Computed values

Calculations on an O atom (bonded to 3 Ga at 1.85 to 2.00 Å) (the lower in coupling of 2 such) in am-Ga2O3 (pristine, quenched model 5) with DFT (r2SCAN) (remark: such values missed their lab check; a learned potential made the glass) yield a quadrupole coupling C_Q of ¹⁷O of 5.11 MHz and a field-gradient asymmetry η of 0.46. With HSE06 on r2SCAN geometries, we obtain for an O atom (bonded to 2 In and 2 Zn; 3.03 Å from the defect) at an O vacancy holding one H (charge +1; as H on metal; the missing O was bonded to 2 In and 2 Zn; nearest metals Zn at 1.9 Å, Zn at 2.0 Å, In at 2.2 Å, In at 2.4 Å and Ga at 3.3 Å) in a-In–Ga–Zn–O with cation ratio In:Ga:Zn = 5:1:3 (remark: such values missed their lab check; a learned potential made the glass) a quadrupole coupling C_Q of ¹⁷O of 2.71 MHz. Calculations on an O atom (bonded to 3 Ga; 3.81 Å from the defect) at an O vacancy (charge +2; the missing O was bonded to 3 Ga; nearest metals Ga at 2.3 Å, Ga at 2.3 Å, Ga at 2.9 Å, Ga at 3.0 Å and Zn at 3.3 Å) in amorphous gallium zinc oxide with an atomic Ga:Zn ratio of 5:1 with LAK on r2SCAN geometries (remark: such values missed their lab check; a learned potential made the glass; includes a lasting rearrangement of the glass) yield a quadrupole coupling C_Q of ¹⁷O of 6.41 MHz. Calculations on an O atom (bonded to 2 In, 1 Ga and 1 Zn; 3.52 Å from the defect) at interstitial H (charge -1; as H on metal; nearest metals Ga at 1.6 Å, Ga at 1.9 Å, Zn at 3.1 Å, In at 3.1 Å and Ga at 3.4 Å) in amorphous In-Ga-Zn oxide (In:Ga:Zn = 2:1:2) with HSE06 on r2SCAN geometries (remark: such values missed their lab check; a learned potential made the glass; usually not the lowest form at this charge; includes a lasting rearrangement of the glass) yield a quadrupole coupling C_Q of ¹⁷O of 2.71 MHz. Calculations on an O atom (bonded to 1 Ga and 3 Zn; to 1 Ga and 2 Zn without the defect; 3.35 Å from the defect) at interstitial H (charge +1; as a hydroxyl; nearest metals Zn at 2.3 Å, Zn at 2.4 Å, Zn at 2.5 Å, Zn at 2.6 Å and In at 2.8 Å) in a-In–Ga–Zn–O with cation ratio In:Ga:Zn = 1:3:6 with LAK on r2SCAN geometries (remark: such values missed their lab check; a learned potential made the glass; includes a lasting rearrangement of the glass) yield a quadrupole coupling C_Q of ¹⁷O of 2.26 MHz. Calculations on an O atom (bonded to 2 Ga and 2 Zn; to 2 Ga and 1 Zn without the defect; 2.92 Å from the defect) at interstitial H (charge +1; as a hydroxyl; nearest metals Ga at 2.3 Å, Zn at 2.6 Å, Zn at 2.6 Å, Ga at 3.0 Å and Zn at 3.3 Å) in amorphous gallium zinc oxide with an atomic Ga:Zn ratio of 2:1 with LAK on r2SCAN geometries (remark: such values missed their lab check; a learned potential made the glass; the sign means little, as η is near 1) yield a quadrupole coupling C_Q of ¹⁷O of -2.83 MHz. With LAK on r2SCAN geometries, we obtain for an O atom (bonded to 1 In and 2 Ga; 3.79 Å from the defect) at an O vacancy (charge 0; the missing O was bonded to 1 In and 2 Ga; nearest metals Ga at 1.3 Å, Ga at 1.8 Å, In at 2.4 Å, Ga at 3.3 Å and Ga at 3.6 Å) in amorphous indium gallium oxide with an atomic In:Ga ratio of 1:5 (remark: such values missed their lab check; a learned potential made the glass) a quadrupole coupling C_Q of ¹⁷O of 5.35 MHz. Calculations on an O atom (bonded to 4 In; 2.53 Å from the defect) at an O vacancy holding two H (charge 0; as two H on metals; the missing O was bonded to 2 In and 2 Zn; nearest metals Zn at 2.0 Å, In at 2.1 Å, Zn at 2.5 Å, In at 2.7 Å and In at 3.4 Å) in amorphous indium zinc oxide with an atomic In:Zn ratio of 1:1 with LAK on r2SCAN geometries (remark: such values missed their lab check; a learned potential made the glass; the structure isn't a minimum in HSE06) yield a quadrupole coupling C_Q of ¹⁷O of 1.99 MHz. Calculations on an O atom (bonded to 1 In, 2 Ga and 1 Zn; 3.69 Å from the defect) at an O vacancy with one H 2.4 Å away (charge -1; as H on metal; the missing O was bonded to 1 Ga and 2 Zn; the metals nearest to the vacant site are Zn at 1.5 Å, Ga at 1.6 Å, Zn at 1.6 Å, Zn at 3.5 Å and Ga at 3.6 Å) in a-InGaZnO4 at a low density of 5.24 g/cm³ with LAK on r2SCAN geometries (remark: such values missed their lab check; a learned potential made the glass; metals trap two of the electrons, and in HSE06 such forms are almost never as stable as charge +1) yield a quadrupole coupling C_Q of ¹⁷O of 3.61 MHz. Calculations on an O atom (bonded to 2 In, 1 Ga and 1 Zn; 3.45 Å from the defect) at an O vacancy (charge 0; the missing O was bonded to 2 In, 1 Ga and 1 Zn; nearest metals Zn at 1.4 Å, In at 1.8 Å, In at 2.3 Å, Ga at 2.7 Å and Ga at 3.8 Å) in a-In–Ga–Zn–O with cation ratio In:Ga:Zn = 2:3:1 with LAK on r2SCAN geometries (remark: such values missed their lab check; a learned potential made the glass) yield a quadrupole coupling C_Q of ¹⁷O of 2.98 MHz. Calculations on an O atom (bonded to 2 In and 1 Ga; to 3 In and 1 Ga without the defect; 3.79 Å from the defect) at an O vacancy holding one H (charge +1; as H on metal; the missing O was bonded to 4 In; nearest metals In at 2.0 Å, In at 2.3 Å, In at 2.4 Å, In at 2.5 Å and In at 3.3 Å) in amorphous indium gallium oxide with an atomic In:Ga ratio of 2:1 with DFT (r2SCAN) (remark: such values missed their lab check; a learned potential made the glass; includes a lasting rearrangement of the glass) yield a quadrupole coupling C_Q of ¹⁷O of 5.27 MHz and a field-gradient asymmetry η of 0.18. With DFT (r2SCAN), we obtain for an O atom (bonded to 3 In and 1 Zn at 2.01 to 2.30 Å) in amorphous indium zinc oxide with an atomic In:Zn ratio of 2:1 (pristine, quenched model 4) (remark: such values missed their lab check; a learned potential made the glass) a quadrupole coupling C_Q of ¹⁷O of 3.07 MHz and a field-gradient asymmetry η of 0.44.